Calculated properties

Calculations on In(CH3)3/Re(0001) (clean surface) (coverage 0.95 per nm², reacted: split into InCH3 (on Re) and 2 × CH3 (on Re), 2 In-C bonds opened) with rev-vdW-DF2 yield a shortest adsorbate–surface In–Re distance of 2.83 Å.